Calculated properties

1. In6Se5S, two-dimensional (2D) nanosheet, +2% uniaxial strain along the shortest lattice vector: PBE+D3(BJ) (remark: doubtful) IP 5.76 eV
2. Bi2Sb4Se6Te3, two-dimensional (2D) nanosheet, under an in-plane biaxial strain of -2.4%: PBE+D3(BJ) IP 5.47 eV
3. BiSb3Se2Te4, two-dimensional (2D) nanosheet, in-plane uniaxial ε = -0.8%, ⊥ shortest lattice translation: DFT-PBE IP 4.93 eV
4. ScSbSe2Te, sheet, +2% biaxial strain in its plane: DFT-PBEsol (remark: doubtful) IP 4.93 eV
5. PtTiS2Se2, two-dimensional (2D) nanosheet: DFT-PBEsol IP 5.28 eV
6. BiSb5Te9, sheet: DFT-PBE IP 5.07 eV
7. SnO, two-dimensional (2D) nanosheet, -1.5% uniaxial strain along the shortest lattice vector: MS2 IP 5.75 eV
8. SbOBr, two-dimensional (2D) nanosheet: DFT (LDA) IP 7.15 eV
9. W3SnSe6Te2, two-dimensional (2D) nanosheet: PBE0@PBE (remark: doubtful: the step to a band edge, which was taken from another method's bands, may not hold here) IP 5.01 eV
10. GeBiInTe4, two-dimensional (2D) nanosheet: PW91 (remark: doubtful) IP 4.99 eV
11. Ge2PBr, sheet, +1% biaxial strain in its plane: DFT (LDA) IP 5.82 eV
12. Ge2SSe, two-dimensional (2D) nanosheet, under an in-plane biaxial strain of +2%: DFT-PBE IP 5.01 eV